formula; system; theory; remark; E_max(proposed path) − E(adsorbed reactant) [eV]
dissociation of adsorbed MoOCl₄ into adsorbed MoCl₄ and O on H-precovered Mo(110) (10.7 H atoms per nm²); A = 1.12 nm²; optB88-vdW//rev-vdW-DF2; "the same calculation in rev-vdW-DF2 missed its lab check on clean surfaces' barriers; an adsorbed state may be short-lived; it may split as it lands; the layer rearranges into a higher form than its reference, and a lower one may exist; no saddle, as the path falls straight to the products"; 0.18